Simulation summary

## TiCu6Al in Pmm2
PET-OMat-S (machine-learned potential) results
remark: without LO-TO splitting
top zone-centre optical mode: 284 1/cm

## Pb4SSe2Te in I-42m, No. 121
PET-OMat-S (machine-learned potential) results
remark: without LO-TO splitting
top zone-centre optical mode: 160 1/cm

## Hf6RhPb2 in P-62m
SevenNet-0 (machine-learned potential) results
remark: without LO-TO splitting
top zone-centre optical mode: 144 1/cm

## Ni-Cd-Al compound Ni3CdAl2 in P4/mmm, No. 123
PET-OMat-S (machine-learned potential) results
remark: without LO-TO splitting
top zone-centre optical mode: 334 1/cm

## Co-Cu-Fe compound Co2Cu3Fe3 in Pm, No. 6
EAM (force field) results
remark: without LO-TO splitting
top zone-centre optical mode: 287 1/cm

## V2Al in I4/mmm
HSEsol results
remark: without LO-TO splitting
top zone-centre optical mode: 363 1/cm

## Zr-Rh-Al compound ZrRh6Al in P4/mmm, No. 123
PBEsol results
remark: without LO-TO splitting
top zone-centre optical mode: 287 1/cm

## Sr6N2BiAs in Fm-3m, No. 225
PET-OMAD-S+D3(BJ) (machine-learned potential) results
remark: without LO-TO splitting
top zone-centre optical mode: 453 1/cm

## PAuF6 in Fm-3m
SevenNet-l3i5 (machine-learned potential) results
remark: without LO-TO splitting
top zone-centre optical mode: 747 1/cm

## Ta-W-Ru-Ni compound TaWRuNi5 in Amm2, No. 38
PBEsol results
remark: without LO-TO splitting
top zone-centre optical mode: 292 1/cm

## Cu6NAsBi2 in Fm-3m, No. 225
MACE-MPA-0 (machine-learned potential) results
remark: without LO-TO splitting
top zone-centre optical mode: 467 1/cm

## Ba-Ca-Pt compound BaCaPt in P4/nmm, No. 129
SOGGA results
remark: without LO-TO splitting
top zone-centre optical mode: 236 1/cm